Simulation summary

DFT-LDA predicts that a neutral V vacancy in TiVS4 (P-3m1) (under -2.4% of biaxial strain in the (0001) plane, 24-atom cell, from the pure elements) (remark: doubtful: it includes the strain energy of another functional's geometry) has a defect formation energy of 5.02 eV.
GGA-PBEsol predicts that the (11-20) surface plane of FePd (R-3m, rhombohedral) (6.7-Å-thick slab) has a mean NN distance of 2.542 Å, a slab thickness between the outermost nuclei of 5.346 Å and a smallest interatomic separation of 2.437 Å.
rev-vdW-DF2 gives alpha-MoGe₂ a DOS within ~0.4 eV of EF of 0.140 states/eV per atom.
r2SCAN meta-GGA gives YSc4AlN6 (C2/m) a D_calc of 4.549 g/cc, a mean NN distance of 2.211 Å, a unit-cell edge length a of 16.58 Å, a lattice parameter b of 3.191 Å, a lattice parameter c of 5.548 Å and an angle β between the conventional lattice vectors a and c of 109.2 °.
GGA-PBE predicts that the (110) surface plane of LaSb₂ (Cmce, orthorhombic) (6.7-Å-thick slab) has a DOS within ~0.2 eV of EF of 0.384 states/eV per atom.
PET-MAD-S 1.6 (machine-learned potential) gives a neutral H interstitial in WSn3S8 (R-3m) (24-atom cell, from the pure elements) a defect formation energy of 0.21 eV.
PBEsol0 predicts that Y₃TaO₇ (Cmcm, orthorhombic) has a calculated band gap of 5.69 eV.
GGA-PBEsol predicts that the (11-20) surface plane of VNbC₂ (P-6m2, hexagonal) (7.3-Å-thick slab) has a γ_surf of 2.64 J/m^2.
DFT-LDA predicts that a neutral N vacancy (next to 3 Si) in Zr3Si3N8 (R3) (28-atom cell, from the pure elements) (remark: doubtful: it includes the strain energy of another functional's geometry) has a defect formation energy of 5.15 eV.
revPBE+D3(BJ) predicts that a (11-20) film of CsRbI2 (about 11 Å thick ({110} on the underlying cubic axes), with Tl for the outermost Rb) has an electron affinity (EA) of 1.67 eV.
r2SCAN meta-GGA gives antimony at the niobium position (Sb_Nb) in NbO (Pm-3m, cubic) (sublattice concentration 1/12) a substitution energy of 4.20 eV.
r2SCAN meta-GGA gives the (11-20) surface plane of ordered Sn₀.₅Ge₀.₂₅Si₀.₂₅ (R3m, rhombohedral) (6.4 Å layer with hydrogen surface passivation) (remark: doubtful: it includes the strain energy of another functional's geometry) an E_surf with the bulk solid and H₂ molecules as reference states of 0.156 J/m^2.
PET-OMat-S (machine-learned potential) gives ordered PdSe₁.₇₅S₀.₂₅ (R3, rhombohedral) (remark: doubtful: the cell and its end members may not have kept one structure) a PdSe₂–PdS₂ mixing energy (Pa-3 endmembers as reference) of 7.530 meV per atom.
GGA-PBEsol predicts that the (10-10) surface plane of Si₂CGe (P6₃mc, hexagonal) (8.8-Å-thick slab) has a calculated band gap of 0.00 eV.
GGA-PBE predicts that neutral antisite bismuth on the arsenic sublattice (Bi_As) in BiInAsSb (R3m, rhombohedral) (28-atom host supercell, chemical potentials taken from the elemental phases) (remark: doubtful: it includes the strain energy of another functional's geometry) has a defect formation energy of 0.25 eV.
WC predicts that a neutral molybdenum-site vacancy (V_Mo) in cubic perovskite BaMoO₃ (Pm-3m, cubic) (40 atoms per supercell) has a DOS within ~0.4 eV of EF of 0.351 states/eV per atom.
r2SCAN meta-GGA gives ScTaO4 (Cmmm) a V/N of 11.9 A^3/atom.
r2SCAN meta-GGA gives Ti₃Ta₃Al₂C₄ (P3m1, trigonal) a DOS within ~0.4 eV of EF of 0.329 states/eV per atom.
GGA-PBEsol predicts that the (001) surface plane of OsGa₃ (P4₂/mnm, tetragonal) (16.9-Å-thick slab) has a γ_surf of 2.13 J/m^2.
MACE-MPA-0 (machine-learned potential) predicts that AgCuAl (I4mm, tetragonal) has an elastic tensor component C44 of 63.03 GPa and an isotropic Poisson ratio (VRH) of 0.394.
GGA-PBEsol predicts that InGa2AlP4 (C2) has an enthalpy of formation of -0.39 eV atom⁻¹.
DFT-LDA predicts that a 2D form of SbBr₃ (R-3, rhombohedral) (number of layers: 1) has an electron affinity (EA) of 4.23 eV.
GGA-PBE predicts that the (110) surface of SnTiO4 (I41md) (9.5 Å film) has a mean NN distance of 1.918 Å, a slab thickness between the outermost nuclei of 9.175 Å and a smallest interatomic separation of 1.816 Å.
DFT-LDA predicts that the (11-20) surface plane of ordered Ga₀.₅Al₀.₅P (P3m1, trigonal) (11.5-Å-thick slab) has an ionisation energy of 5.56 eV.